| formula | theory | remark | result |
|---|---|---|---|
| ScPt on SiGe(001) | r2SCAN with HSE06 band edges | this method failed its lab check | n-type SBH 0.38 eV; p-type SBH 0.66 eV |
| a-Al₂O₃ with a crystalline HfNbN₂ metal gate, with 4.5 O/nm² at the interface | DFT (r2SCAN) | a learned potential made the glass | separated-electrode WF 5.363 eV |